DFT results

Within r²SCAN, interstitial O near the interface of amorphous HfO2 on amorphous Al2O3 (0.9 Å into the amorphous Al2O3 from interface 2, bonded to 2 O at charge +2, bonded to 2 Al + 2 Hf at charge -2) (remark: one site in one model; the glass itself may hold the carrier; the defect moves or rebonds away from this site; not converged with the cell's size; the same calculation in HSE06 missed its lab check) is found to have a trap energy E_T − E_V for the 0/-2 transition, with respect to the a-HfO2 valence band of 0.84 eV. Within r²SCAN, Nb_Hf near the a-HfO2/a-SiO2 interface (z = 0.2 Å into a-HfO2 (z = 0 at interface 2), bonding neighbors: 7 O) (remark: one site in one model; a metastable level in HSE06; the glass itself may hold the carrier; not converged with the cell's size; the same calculation in HSE06 missed its lab check) is found to have a trap energy E_T − E_V for the -1/-2 transition, with respect to the a-HfO2 valence band of 3.79 eV.